Computed values

| Formula | Space group | Method | Remark | Formation enthalpy [eV atom⁻¹] |
|---|---|---|---|---|
| In₄NAs₂Sb | P4̄m2 | r2SCAN+D3(BJ) | doubtful: it includes the strain energy of another functional's geometry | -0.10 |